When a single titanium impurity atom in β-divanadium nitride in No. 162 is calculated with DFT (r2SCAN), the heat of solution of Ti on V's site is -1.13 eV, the heat of solution of Ti on V's site at saturation is 0.20 eV, the change of volume by one atom of Ti on V's site is 2.3 Å³ and the binding energy of Ti on V's site with a vacancy is -0.04 eV.